Computed values

## tetragonal Al2NaRbSe4 (I422)
r2SCAN+rVV10 results
volume: 25.3 Å3/atom

## La2NiMnO6 (I4/m)
r2SCAN+U results
CBM effective mass: 1.15 m_e

## hexagonal SnCuLa3Se7 (P63)
DFT-r2SCAN results
heat of formation: -1.65 eV/atom

## scheelite-type RbTcO4 (I41/a)
DD-r2SCANH with spin-orbit coupling results
lowest direct band-to-band transition energy minus band gap in DD-r2SCANH: 0.00 eV

## ScCo3B2 (P6/mmm)
r2SCAN, from the optical spectrum results
ωp,intra: 3.04 eV

## BeHI (P212121)
G0W0 from r2SCAN (with r2SCAN's spin-orbit coupling added) results
calculated minimum direct band gap (G0W0+SOC): 5.85 eV
calculated difference between the direct and fundamental band gaps (G0W0+SOC): 0.23 eV

## tetragonal AlCaBS4 (I-4)
DFT-r2SCAN results
modulus of rigidity: 33.2 GPa
Young's modulus: 81.6 GPa

## LuAgSe2 (I41md)
DFT-r2SCAN results
optical dielectric constant: 8.17

## tetragonal ZnSO4 (I-4)
r2SCAN+rVV10 results
heat of formation: -1.58 eV/atom
observed: ZnSO4 (orthorhombic, Pnma): formation enthalpy = -980 kJ/mol

## hexagonal Rh2BH (P63/mmc)
DFT-r2SCAN results
net magnetization: 0.00 μB/atom

## monoclinic TeIBr (P21/c)
optB86b-vdW results
heat of formation: -0.04 eV/atom

## cubic In3Sr (Pm-3m)
DFT-r2SCAN results
energy width of the hyperbolic regime: 0.00 eV
chroma in the L*a*b* color space: 1
CIE 1976 lightness (L*): 93
a*: -1
b*: 1
lowest plasma energy Ep over electric-field directions: 6.91 eV